DFT results

CaLaAuZn (F-43m); r2SCAN+SOC; volume: 25.1 Å³/atom
Co9MnV2 (P4/mmm, no. 123); r2SCAN (remark: doubtful); lattice constant a: 3.537 Å; lattice constant c: 10.75 Å
Al4Rh3 (R-3m, no. 166); optB86b-vdW; calculated band gap: 0.00 eV
InCsBr2(001) surface (C2/c, no. 15), film thickness 6.7 Å; PBEsol; calculated smallest direct gap: 2.342 eV
HfAg2BaSe4 (I222, no. 23); PBEsol; hole mass (harmonic mean over directions): 0.276 m_e; shear modulus (Hill average): 9.02 GPa; Young's modulus (Hill average): 24.95 GPa; Poisson's ratio (Hill average): 0.384; longitudinal speed of sound in a polycrystal: 2.704 km/s
Mo2W5Ta (I4/mmm, no. 139), neutral vacancy on the W sublattice (VW) (next to 8 W), supercell size: 32 atoms; HSE06; density of states within about 0.4 eV of the Fermi level: 0.404 states/eV per atom
Ra2GeO4 (I4/mmm, no. 139); r2SCAN; volume: 16.0 Å³/atom
NiO (Fm-3m), C substituting for O, 1 in 16; HSE06 (remark: not the ground state); calculated widest gap near the Fermi level: 1.596 eV; net spin moment of the cell: 28 μB; largest spin moment on one atom: 1.742 μB; vs experimental value: undoped NiO (NaCl type, Fm-3m): band gap = 4.0 eV (approximate experimental value)
NbIr3 (P63/mmc), (0001) surface, 8.9 Å film; PBEsol; calculated band gap: 0.00 eV
ilmenite SnCdO3 (R-3, no. 148), neutral C interstitial defect (C(i)), supercell size: 40 atoms; LDA; calculated widest gap near the Fermi level: 1.304 eV; calculated gap between filled and empty levels: 0.020 eV; vs experimental value: undoped SnCdO3 (ilmenite, R-3): band gap = 3.07 eV
NiPd4Fe3 (C2/m, no. 12), Pd-site Ag (AgPd), 1 out of 16; PBEsol; density of states within about 0.4 eV of the Fermi level: 0.861 states/eV per atom; spin polarisation near the Fermi level: -59.63 %; net spin moment of the cell: 43.56 μB; largest spin moment on one atom: 3.164 μB
MoBaO4(100) surface (P2_1/m, no. 11), film thickness 13.8 Å; PBEsol; surface energy: 0.36 J/m2
GaIn2Mg3Ca3(10-10) surface (P-62m, no. 189), film thickness 13.7 Å; HSE12 (remark: doubtful); work function: 3.17 eV
AgTlGeF6 (F-43m), neutral Ge-on-Ag antisite, 36-atom cell; PBEsol (remark: doubtful); net spin moment of the cell: 0.470 μB; largest spin moment on one atom: 0.049 μB
Sn2Pd4YMg(10-10) surface (R-3m, no. 166), film thickness 5.3 Å; HSE06; density of states within about 0.2 eV of the Fermi level: 0.381 states/eV per atom
BaCaZn (P4/mmm), Sr substituting for Ba, 25% Sr; HSE06; density of states within about 0.4 eV of the Fermi level: 0.752 states/eV per atom